DFT results

With PBEsol, we obtain for Pd migration by the interstitial mechanism in monoclinic HfO2 [P21/c] (path: the lowest for long-range travel within one plane, charge +2) (remark: not checked against measurements) a migration barrier of 3.66 eV, a migration volume (positive if pressure raises the barrier) of 13.8 Å³, a slope of the migration barrier with tensile biaxial strain in the (001) plane of 135 meV/% and a slope of the migration barrier with tensile strain under uniaxial stress along [100] of -34 meV/%.

With LAK on r2SCAN geometries, we obtain for an In atom (neighbours O at 2.03, 2.09, 2.09 and 2.24 Å; nearest metal In at 3.15 Å; 2.23 Å from the defect) at an O vacancy (charge +1; the missing O was bonded to 3 In and 1 Zn; nearest metals In at 2.2 Å, In at 2.2 Å, Zn at 2.7 Å, In at 2.8 Å and Zn at 3.7 Å) in amorphous indium gallium zinc oxide with an atomic ratio of In:Ga:Zn = 10:1:1 (remark: a learned potential made the glass; this form is never the stable one in HSE06) a net s spin on the atom (in its PAW sphere) of 0.007 electrons, a net p spin on the atom (in its PAW sphere) of 0.010 electrons and a net d spin on the atom (in its PAW sphere) of 0.007 electrons.

Calculations on the gas-phase reaction TaEt5 + NH3 → TaEt4(NH2) + C2H6 with PBE0-D3(BJ) (remark: not checked against measurements; the barrier from the reactants' complex may be much higher) yield an activation enthalpy at 298 K (one step, from separated reactants) of 30.6 kJ/mol and an activation entropy at 298 K and 1 bar (one step, from separated reactants) of -150 J/(mol K).

Calculations on Cu at the (10$\bar{1}$1)[1$\bar{2}$10] symmetric tilt grain boundary in hcp Ru (1.52 solute atoms per nm²) with PBEsol (remark: the same calculation in r2SCAN missed its lab check) yield a segregation energy from its most stable site in bulk Ru (negative if bound) (most stable site) of -0.55 eV.

Calculations on gaseous Se(NH2)(NEtMe) (name: amido(ethylmethylamido)selenium) with ωB97M-V//ωB97X-D3(BJ) (remark: the ion is at best metastable) yield a change in the cation's energy on relaxing from the neutral's geometry of -1.17 eV.

Calculations on lone platinum atom on a free-standing one-layer 1T-HfS$_{2}$ membrane with one missing S atom in the top face (at the transition state for passing through) with r2SCAN+rVV10 yield a height above the sheet's mid-plane of 0.09 Å, a Bader charge of Pt of -0.97 e, a Hirshfeld moment of Pt of 0.00 μB, a net spin moment of 0 μB, a shortest Pt-Hf distance of 2.46 Å and a deformation energy of the sheet of 1.34 eV.

Calculations on the aqueous cleavage of the Si-O bond of Si(OSiH3)2F-OSiH3 (a cluster model of SiO2) by NH2O⁻ (3 further explicit waters, etchant at 1 mol/L, associative path) with ωB97M-V/SMD//B3LYP-D4 (remark: this method missed its lab check) yield a gas-phase electronic part of the Gibbs energy barrier at 25 °C of 118.0 kJ/mol, a continuum solvation part of the Gibbs energy barrier at 25 °C of -59.7 kJ/mol, a zero-point part of the Gibbs energy barrier at 25 °C of -3.3 kJ/mol, a thermal enthalpy part of the Gibbs energy barrier at 25 °C of -3.9 kJ/mol and an entropic (-TΔS) part of the Gibbs energy barrier at 25 °C of 9.0 kJ/mol.

With r2SCAN+rVV10, we obtain for the reaction Si-H + HBr → Si-Br + H2 of one molecule with one Si-H bond in hydrogenated amorphous silicon nitride (SiN:H) with 20% H (modelled as Si44N62H26) (at one 1.48 Å bond picked for a low product, with the attacked Si bonded to 1 H and 3 N, and the leaving H to 1 Si, in the product) (remark: the glass is a bond-switching model) a Bader charge of the attacked Si of 2.96 e and a Bader charge of the molecule's Br of -0.71 e.

With rev-vdW-DF2, we obtain for CH$_{3}$NCH$_{2}$ adsorbed on C54-TiSi$_{2}$(111) with Si termination (remark: this method missed its lab check on binding energies) a harmonic free energy of adsorption at 10 Pa (200 °C) of -0.36 eV, a harmonic free energy of adsorption at 10 Pa (300 °C) of -0.08 eV and a harmonic free energy of adsorption at 10 Pa (400 °C) of 0.19 eV.

Calculations on ZrO$_{2}$:Pr (Pca2₁, 6.25% cation-site substitution, 1.56% of O sites vacant for charge balance) (stress-free, one quasi-random Zr30Pr2O63 cell) with LDA (remark: not checked against measurements) yield a lattice constant a of 5.236 Å, a lattice constant b of 5.040 Å and a lattice constant c of 5.071 Å.

Calculations on MgPt5P [P4/mmm] with r²SCAN yield a lattice constant a of 3.909 Å and a lattice constant c of 6.962 Å.

With r2SCAN+rVV10, we obtain for a free-standing (100) film of 6 cation layers cut from polar orthorhombic (Pca21) Hf0.5Zr0.5O2 (polar axis c, Hf and Zr in alternate planes, with 2 H2O taken up on each face per 26 Å² cell) (remark: not checked against measurements) a mean cation Bader charge in cation layer 1 (counted from the polarization's positive face) of 2.66 e, a mean cation Bader charge in cation layer 2 (counted from the polarization's positive face) of 2.67 e, a mean cation Bader charge in cation layer 3 (counted from the polarization's positive face) of 2.67 e, a mean cation Bader charge in cation layer 4 (counted from the polarization's positive face) of 2.67 e, a mean cation Bader charge in cation layer 5 (counted from the polarization's positive face) of 2.67 e and a mean cation Bader charge in cation layer 6 (counted from the polarization's positive face) of 2.69 e.

Calculations on the gas-phase protolysis Ru(C2H5)Cp(CO)2 + HCOOH → Ru(HCOO)Cp(CO)2 + C2H6 with PW6B95-D3(BJ)//ωB97X-D3(BJ) (remark: the same calculation in ωB97M-V missed its lab check on activation energies; one step's saddle wasn't found in DFT) yield a transition-state enthalpy at 298 K (relative to the separated reactants, singlet path, step 1 of 2) of 105.0 kJ/mol.

Calculations on an O atom (of a hydroxyl; neighbours Zn at 1.97 Å (which has 4 O), In at 2.12 Å (4 O), In at 2.49 Å (6 O); H at 0.975 Å; 0.97 Å from the defect) at interstitial H (charge +1; as a hydroxyl; nearest metals Zn at 2.4 Å, In at 2.6 Å, In at 2.9 Å, In at 3.1 Å and Ga at 3.2 Å) in low-density amorphous InGaZnO$_{4}$ (5.24 g/cm³) with r2SCAN ΔSCF (remark: a learned potential made the glass; without the cell's charged background, about 0.2 eV higher per unit of positive charge) yield a core-level O 1s binding-energy shift (relative to its element's mean in the defect-free film) of 1.90 eV.

With HSE06, we obtain for F adatom on free-standing monolayer SnO a most stable charge with Fermi level in mid gap of -1 e, a highest stable charge of 1 e and a lowest stable charge of -1 e.

Calculations on the reaction W(C6H6)* → W(cyclo[CCHCHCHCHCH])* + H* on Si-terminated tetragonal WSi2(112) with rev-vdW-DF2 (remark: this method missed its lab check) yield an activation barrier from the adsorbed reactant of 1.79 eV.